Simulation summary

Formula  Symmetry  System  Functional  Remark  Result
clean Al(111) surface  -  band of the antisymmetric deformation of CH3 bonded to N (4 modes per cell) at the reacting site before the step SiMe3* → SiMe2* + Me* (earlier: SiMe3(NMe2) dissociates at its bond to NMe2), A_cell = 1.1 nm²  rev-vdW-DF2  not checked against measurements  IR intensity per cell with the field normal to the surface 4.6 km/mol
AlCo  Pm-3m  P_{i}, p(PH3) = p(H2) = 1 bar, assuming no compound formation  r²SCAN+rVV10 on rescaled r²SCAN geometries  not checked against measurements; run without spin, though r2SCAN would give the crystal moments; the small cell strains the interstitial, raising its energy  log10 of the phosphorus solubility (atoms per host atom) at 100 °C -82.1; log10 of the phosphorus solubility (atoms per host atom) at 400 °C -44.9; log10 of the phosphorus solubility (atoms per host atom) at 800 °C -27.5
the reaction Hf(NH)F3* → HfNF3* + H* on Hf/N-terminated HfN(100)  -  -  RPBE//rev-vdW-DF2  the barrier may be too low, as DFT didn't follow the whole path  Ea from the adsorbed reactant 1.25 eV
dissociative attachment of an electron to the isolated 1:1 tetrahydrofuran adduct of CoCl2 to give the CoCl2⁻ anion and free THF  -  thf: tetrahydrofuran  ωB97M-V//ωB97X-D3(BJ)  not checked against measurements  thermochemical onset at 0 K -1.53 eV
gaseous BMe(AsH3)  -  name: (arsine)(methyl)boron  binary-encounter-Bethe (BEB) theory on Hartree-Fock orbitals with an ωB97M-V threshold  this method missed its lab check; a ground state's spin is unsure  σ_max (total electron-impact ionization) 10.9 Å²
the gas-phase dissociative ionization e⁻ + Zr(NH2)3(NMe2) → Zr(NH2)3 + NMe2⁺ (rearranged) + 2 e⁻  -  -  CCSD(T)//ωB97X-D3(BJ)  not checked against measurements  thermochemical onset at 0 K 9.56 eV
SiH3* on TaSi2(10-12) (Si-terminated) with 6.5 I per nm² pre-adsorbed  -  lateral cell area: 1.53 nm²  optB88-vdW//rev-vdW-DF2  the same calculation in rev-vdW-DF2 missed its lab check on clean surfaces; the surface itself rearranges; the layer rearranges into a higher form than its reference, and a lower one may exist; an adsorbed state may be short-lived; the search may have missed a lower arrangement of the layer  ΔE_form (ref. SiH4(g) and H2(g)) 0.73 eV; ΔE_ads relative to the clean surface (positive = weaker adsorption) 1.55 eV
adsorbed SiH3N(CH3)2 → adsorbed SiH2N(CH3)2 + adsorbed H on Co/Si-terminated CoSi(100) bearing 2.6 acac ligands per nm²  -  1.56 nm² cell, acac: acetylacetonate  optB88-vdW//rev-vdW-DF2  the same calculation in rev-vdW-DF2 missed its lab check on clean surfaces' barriers; any barrier to entering the layer is left out  transition-state energy relative to the gas-phase reactant -0.32 eV
amorphous Ga-Zn oxide (Ga:Zn = 1:5)  -  Zn atom (bonded to 3 O; to 4 O without the defect; 1.51 Å from the defect) at an O vacancy (charge 0; the missing O was bonded to 4 Zn; nearest metals Zn at 1.5 Å, Zn at 1.8 Å, Zn at 1.9 Å, Zn at 2.5 Å and Zn at 3.3 Å)  LAK on r²SCAN geometries  such values missed their lab check; a learned potential made the glass  ⁶⁷Zn quadrupolar coupling constant C_Q -16.0 MHz
the gas-phase oxygen transfer Rh(MeCp) + N2O → RhO(MeCp) + N2  -  -  ωB97M-V//ωB97X-D3(BJ)  this method missed its lab check on transition metals' reaction enthalpies  H(products) − H(reactants) at 298 K -257.5 kJ/mol; ΔGr at 1 bar and 100 °C -252.6 kJ/mol; ΔGr at 1 bar and 200 °C -250.9 kJ/mol; ΔGr at 1 bar and 300 °C -249.2 kJ/mol; ΔGr at 1 bar and 400 °C -247.5 kJ/mol
step SiH4* + Cl* → SiH3* + HCl* on Si-terminated NiSi2(111) at a pre-existing Cl coverage of 9.5 per nm²  -  lateral cell area: 1.15 nm²  harmonic transition-state theory on r²SCAN+rVV10//rev-vdW-DF2  the same calculation in rev-vdW-DF2 missed its lab check on clean surfaces' barriers; the surface itself rearranges; the layer rearranges into a higher form than its reference, and a lower one may exist; the barrier may be too high, as the path starts above the reactants' lowest state  log10(k_rev/s⁻¹) at 300 °C, per site at unit coverages -10.0
α-Si3N4  -  Sn_{Si}, 6c Wyckoff site, 4 N neighbors, mean distance 1.74 Å  DD-RSH-CAM  this charge state isn't settled  nearest-neighbor Sn-N distance (charge state -4) 2.09 Å; distance of the Sn atom from the lattice site, charge -4 0.50 Å
fluorite CaF2  -  H_{i}, spin magnetic moments of 0 and 1 μB in charge states +1 and 0, respectively  HSE06  one charge is never the lowest (negative U); one vibration describes it poorly; from an extrapolated curve; such barriers missed their lab check, and real ones can be far lower  ΔEb for electron capture, q = +1 (classical, from potential energy curves along the configuration coordinate) 0.60 eV; Marcus electron-capture barrier, q = +1 0.40 eV; Marcus barrier for hole capture in charge state 0 0.00 eV
AlN  P63mc  ordered substitutional alloy with B occupying 1/2 of the Al sites, wz-AlBN2, charge-neutral, SG Cm, B in fully occupied (0001) layers, shear loading on (10-10) along [-12-10], remaining stresses relaxed  RPBE  the cell distorts with no load, and only one orientation of that was followed; B has broken a bond, so the cell is no longer wurtzite  true shear stress at a shear strain of 15% 6.73 GPa; true shear stress at a shear strain of 17.5% 6.53 GPa
In2O3 with an amorphous structure  -  O atom (neighbours In at 2.12 Å (which has 5 O), In at 2.14 Å (6 O), In at 2.22 Å (5 O), In at 2.28 Å (6 O)), defect-free, melt-quenched sample 7, broadened by 1 eV, energy scale aligned to the experimental peak of ZnO  r²SCAN with half a core hole  such values missed their lab check; a learned potential made the glass  onset energy of the oxygen K-edge NEXAFS spectrum at the 0.25 Mb level 531.64 eV; centroid energy of the O K-edge absorption spectrum between 528 and 548 eV 538.32 eV; 1st peak energy in O K-XANES (of 3 peaks) 533.5 eV; O K-edge absorption peak energy (2nd of 3 peaks) 539.7 eV; O K-edge XAS peak energy E_peak (3rd of 3) 546.1 eV
Ta4N5  I4/m  Au_{Ta}, chemical potentials bounded by the elemental phases or spontaneous vacancy formation, competing compounds not considered  RPBE on r²SCAN geometries  not checked against measurements  Au impurity formation energy in the Ta-rich limit, referenced to bulk Au 5.93 eV; Au impurity formation energy in the N-rich limit, referenced to bulk Au 4.17 eV